{"compound": "loss of one Cl atom from adsorbed SiCl₃F to the surface, forming SiCl₂F* and Cl*, on Si-terminated WSi₂(112) in the tetragonal phase", "method": "rev-vdW-DF2", "remark": "not checked against measurements", "Δ_rE for separately adsorbed species [eV]": -1.40}
{"compound": "Al", "space_group": "Fm-3m", "system": "Ni on Al's site at the coherent twin boundary on (111)", "method": "r2SCAN (VASP)", "net atomic charge of Ni from Bader analysis, site nearest the fault plane [e]": -1.1, "distance from Ni on the site closest to the fault plane to its nearest Al neighbor [Å]": 2.747, "Ni off-site displacement (site nearest the fault plane) [Å]": 0.00, "Q_Bader(Ni), far from the fault [e]": -1.0, "minimum Ni–Al distance far from the fault plane [Å]": 2.737, "off-center displacement of Ni far from the fault [Å]": 0.00}
{"compound": "Ir(EtCp) adsorbed on Ir(211)", "method": "rev-vdW-DF2", "remark": "this method missed its lab check", "E_form (ref. Ir(s), CH₄(g), H₂(g)) [eV]": 4.55}
{"compound": "AlN (wurtzite), Be content 12.5% and Ti content 12.5% of cation sites", "system": "0 GPa, Al₃₆Be₆Ti₆N₄₈ quasirandom supercell, single configuration", "method": "PBEsol", "static dielectric constant in the c-plane, strain-clamped": 10.07, "static dielectric constant along c at fixed strain": 13.84}
{"compound": "gas-phase dissociative electron attachment e⁻ + CHF=CH → CHF + CH⁻", "system": "parent molecule: 2-fluorovinyl radical", "method": "r2SCAN-D4//ωB97X-D3(BJ)", "remark": "not checked against measurements", "thermodynamic threshold (T = 0 K) [eV]": 5.24}
{"compound": "amorphous Ga-Zn oxide (Ga:Zn = 2:1)", "system": "O atom (bonded to 3 Ga at 1.85 to 1.91 Å), defect-free, quenched sample 2", "method": "HSE06 on r2SCAN geometries", "remark": "such values missed their lab check; a learned potential made the glass", "C_Q(¹⁷O) [MHz]": 6.40}
{"compound": "abstraction saddle point of the gas-phase reaction MoCl₅ + CH₃ → MoCl₄ + CH₃Cl", "system": "reaction in the triplet state", "method": "ωB97X-D3(BJ)", "length of the Mo-Cl bond being cleaved [Å]": 2.39, "Mayer bond order of the breaking Mo–Cl bond": 0.85, "forming C–Cl bond length [Å]": 2.49, "Mayer bond order between the bond-forming C and Cl atoms": 0.24}
{"compound": "gas-phase reaction SiH2(CH3)2 → SiH2CH3 + CH3", "method": "a collision-limit estimate on r2SCAN-D4//PBE0-D3(BJ) with Lindemann falloff", "remark": "not checked against measurements", "log10 of an upper bound on the rate constant in s⁻¹ at 300 °C, in 100 Pa of N₂": -12.9}